Simulation summary

Task: estimate the r²SCAN result for intermetallic Ho₅In₃ (space group P6₃/mcm).
Answer: n(Ho 5d) per atom summed over filled states 1.9, holmium 5d band centre (filled states only, Fermi level at zero) -1.24 eV, n(In 5s) per atom summed over filled states 1.2, indium 5s band centre (filled states only, Fermi level at zero) -5.40 eV, n(In 5p) per atom summed over filled states 2.5 and indium 5p band centre (filled states only, Fermi level at zero) -1.36 eV

Task: estimate the r2SCAN+rVV10 result for Sc(IO₃)₃ (space group R-3).
Answer: n(Sc 3d) per atom summed over filled states 1.1, occupied Sc 3d band centre relative to the VBM -2.82 eV, n(I 5p) per atom summed over filled states 2.2, occupied I 5p band centre relative to the VBM -4.82 eV, n(O 2p) per atom summed over filled states 4.9 and occupied O 2p band centre relative to the VBM -2.04 eV

Task: estimate the r²SCAN result for intermetallic PdAu₆In (space group P-6m2).
Answer: n(In 5p) per atom summed over filled states 2.4 and indium 5p band centre (filled states only, Fermi level at zero) -4.38 eV

Task: estimate the r²SCAN result for intermetallic Co₂Ni₅Ir₂ (space group P-1).
Answer: n(Co 3d) per atom summed over filled states 7.7, cobalt 3d band centre (filled states only, Fermi level at zero) -2.80 eV, n(Ni 3d) per atom summed over filled states 8.8, nickel 3d band centre (filled states only, Fermi level at zero) -2.28 eV, n(Ir 5d) per atom summed over filled states 8.0 and iridium 5d band centre (filled states only, Fermi level at zero) -3.71 eV

Q: What does r²SCAN give for FeCuGe4 (space group I4/mcm)?
A: The n(Fe 3d) per atom summed over filled states is 7.0, the iron 3d band centre (filled states only, Fermi level at zero) is -2.05 eV, the n(Cu 3d) per atom summed over filled states is 9.7, the copper 3d band centre (filled states only, Fermi level at zero) is -3.57 eV, the n(Ge 4s) per atom summed over filled states is 1.5 and the germanium 4s band centre (filled states only, Fermi level at zero) is -8.45 eV.

Q: What does r²SCAN give for intermetallic Gd₅In₃ (space group I4/mcm)?
A: The n(In 5p) per atom summed over filled states is 2.4 and the indium 5p band centre (filled states only, Fermi level at zero) is -1.30 eV.

Task: estimate the r²SCAN result for intermetallic TaCu₄Au₅ (space group P4/mmm).
Answer: n(Ta 5d) per atom summed over filled states 4.1, tantalum 5d band centre (filled states only, Fermi level at zero) -2.54 eV, n(Cu 3d) per atom summed over filled states 9.8, copper 3d band centre (filled states only, Fermi level at zero) -2.53 eV, n(Au 5d) per atom summed over filled states 9.7 and gold 5d band centre (filled states only, Fermi level at zero) -5.00 eV

Q: What does r2SCAN+U give for the silver magnesium nickel chloride AgMgNiCl₆ (space group C2/c)?
A: The n(Ag 4d) per atom summed over filled states is 9.6, the silver 4d band centre (filled states only, Fermi level at zero) is -2.89 eV, the n(Ni 3d) per atom summed over filled states is 8.3, the nickel 3d band centre (filled states only, Fermi level at zero) is -3.34 eV, the n(Cl 3p) per atom summed over filled states is 5.6 and the chlorine 3p band centre (filled states only, Fermi level at zero) is -2.14 eV.